{"formula": "gas-phase reaction [AlMeCl2]2 → 2 AlMeCl2", "xc": "a collision-limit estimate on PBE0-D3(BJ)", "remark": "not checked against measurements", "upper-limit estimate of log10(k_∞ / s⁻¹) at T = 200 °C": 5.0, "upper-limit estimate of log10(k_∞ / s⁻¹) at T = 300 °C": 7.5, "upper-limit estimate of log10(k_∞ / s⁻¹) at T = 400 °C": 9.2}
{"formula": "the gas-phase reaction WCl5(AsH3) → WCl5 + AsH3", "xc": "a collision-limit estimate on ωB97M-V//PBE0-D3(BJ)", "remark": "not checked against measurements; spin-orbit coupling is treated only roughly; at the collision or kT/h limit", "upper-limit estimate of log10(k_∞ / s⁻¹) at T = 300 °C": 13.1}
{"formula": "gas-phase reaction BMe2(SiH3) → BMe2 + SiH3", "xc": "a collision-limit estimate on ωB97M-V//PBE0-D3(BJ)", "remark": "not checked against measurements", "upper-limit estimate of log10(k_∞ / s⁻¹) at T = 200 °C": -20.8, "upper-limit estimate of log10(k_∞ / s⁻¹) at T = 300 °C": -14.0, "upper-limit estimate of log10(k_∞ / s⁻¹) at T = 400 °C": -9.2}
{"formula": "gas-phase reaction TiCpH3 → TiCpH2 + H", "xc": "a collision-limit estimate on PBE0-D3(BJ)", "remark": "not checked against measurements", "upper-limit estimate of log10(k_∞ / s⁻¹) at T = 200 °C": -8.0, "upper-limit estimate of log10(k_∞ / s⁻¹) at T = 300 °C": -3.6, "upper-limit estimate of log10(k_∞ / s⁻¹) at T = 400 °C": -0.6}
{"formula": "gas-phase reaction AlMeCl2(NHMe2) → AlMeCl2 + HNMe2", "xc": "a collision-limit estimate on ωB97M-V//PBE0-D3(BJ)", "remark": "not checked against measurements", "upper-limit estimate of log10(k_∞ / s⁻¹) at T = 200 °C": 2.0, "upper-limit estimate of log10(k_∞ / s⁻¹) at T = 300 °C": 5.0, "upper-limit estimate of log10(k_∞ / s⁻¹) at T = 400 °C": 7.0}